formula & case & theory & remark & result \\
\hline
NH3 attack on a TaO(OH)2-OTaO(OH)2 cluster representing Ta2O5 with Ta–O bond rupture in aqueous medium & 3 extra explicit H2O, [etchant] = 1 M, incoming ligand coordinates to the metal first & PBE0-D3(BJ)/SMD//B3LYP-D4 & this method missed its lab check; includes the metal's uptake of water; the metal may hold too few waters; forms with a further bridge, which can be much lower, were left out & activation free energy ΔG‡ from the isolated reactants to TS1 at 25 °C (H transfer with formation of the Ta-N bond) -16.1 kJ/mol; Gibbs free energy of the intermediate (bond intact, new non-water ligand on the metal) relative to the separated reactants at 25 °C -53.1 kJ/mol; ΔG_TS2 relative to the free reactants (Ta-O breaking, T = 25 °C) -18.2 kJ/mol \\
reaction Si((CH2)3NH2)(OH)2-OSiH3 + H3PO4 in water that cleaves the Si-O bond (cluster model of low-k film or silane monolayer) & microsolvated by 3 extra waters, 1 mol/L etchant, associative route & r2SCAN-D4/SMD//B3LYP-D4 & this method missed its lab check; in ωB97M-V/SMD it lies below a neighboring minimum, so is no barrier from that side & G_rel of the 1st TS (forming Si–O bond, 25 °C, zero at separated reactants) 10.9 kJ/mol \\
reaction of Sn(OH)3-OGa(OH)2(H2O) with HF in water breaking the Sn-O bond (cluster model of an In, Ga, Zn or Sn oxide such as IGZO or ITO) & 3 extra explicit H2O, [etchant] = 1 M, incoming ligand coordinates to the metal first & LC-ωPBE-D3(BJ)/SMD//B3LYP-D4 & this method missed its lab check; includes the metal's uptake of water; the metal may hold too few waters; forms with a further bridge, which can be much lower, were left out & activation free energy ΔG‡ from the isolated reactants to TS1 at 25 °C (H transfer with formation of the Sn-F bond) -34.5 kJ/mol; Gibbs energy of the Sn–O cleavage/H-transfer transition state TS2 at 25 °C relative to the reactants at infinite separation -45.3 kJ/mol \\
Si-Br hydrolysis of Si(SiH3)3-Br by H2O (halogen-etched Si cluster model, aqueous) & in neat water with 2 additional explicit waters, associative route & ωB97M-V/C-PCM//B3LYP-D4 & this method missed its lab check; no saddle was found, so a constrained structure stands in for it & G_rel of the 1st TS (forming Si–O bond, 25 °C, zero at separated reactants) 30.3 kJ/mol \\
the aqueous cleavage of the Si-Si bond of SiH(OSiH3)2-SiH3 (a cluster model of silicon's native oxide) by NH2O⁻ & 3 further explicit waters, etchant at 1 mol/L, associative path & LC-ωPBE-D3(BJ)/SMD//B3LYP-D4 & this method missed its lab check; in ωB97M-V/SMD it lies below a neighboring minimum, so is no barrier from that side & activation free energy ΔG‡ from the isolated reactants to TS1 at 25 °C (H transfer with formation of the Si-O bond) 27.5 kJ/mol \\
the aqueous oxidation of the Ge-Si bond of GeH2(SiH3)-SiH3 (a cluster model of SiGe) by H2O2 & 2 further explicit waters, etchant at 1 mol/L, multistep oxidation & DLPNO-CCSD(T)/CBS//B3LYP-D4 plus ωB97M-V/SMD solvation & this method missed its lab check; in ωB97M-V/SMD it lies below a neighboring minimum, so is no barrier from that side & ΔG_TS1 vs. isolated reactants (Si–O bond making plus 2 H transfers, T = 25 °C) 131.2 kJ/mol \\
wet-etch step in which aqueous F⁻ with NH4⁺ cleaves the Si-Si bond of SiH2F-SiH3 (cluster model of Si) & associative reaction path, 1 M etchant as a preformed complex, 3 added explicit waters & PBE0-D3(BJ)/SMD//B3LYP-D4 & this method missed its lab check; no saddle was found, so a constrained structure stands in for it & G_rel of the 1st TS (forming Si–F bond, 25 °C, zero at separated reactants) 27.2 kJ/mol \\
Si-Br cleavage in Si(SiH3)3-Br by F⁻ (halogen-etched Si cluster model, aqueous) & 1 additional explicit water molecule(s), etchant 1 mol/L, associative pathway & PBE0-D3(BJ)/SMD//B3LYP-D4 & this method missed its lab check; no saddle was found, so a constrained structure stands in for it; in ωB97M-V/SMD it lies below a neighboring minimum, so is no barrier from that side; with so few waters the separated reactants lie too high, so the etchant seems too reactive & G_rel of the 1st TS (forming Si–F bond, 25 °C, zero at separated reactants) 24.0 kJ/mol \\